Crystal; System; Method; Remark; Result
adsorption system of Ni(CO)4 on hydroxylated Al2O3(0001) (α phase), 15.3 bridging OH nm^-2; non-dissociative adsorption, θ = 0.73 nm⁻²; HSE06-D3//r²SCAN+rVV10; not checked against measurements; adsorption energy (negative if bound) -0.59 eV
SiO2(101) surface in the α-cristobalite phase with a silanol number of 4.9 OH/nm² (single silanols); etch step (*O)3Si(OCH3) + HF(g) + H2O(g) → (*O)2SiF(OCH3) + *OH + H2O(g) (HF breaking the Si-O back bond, with H2O as the proton's relay), 1.63 nm² supercell; r²SCAN+rVV10; "this method missed its lab check on barriers; a better way to the gas may need less"; effective activation energy Ea,eff (largest rise from any state to any subsequent state, desorption included) 1.65 eV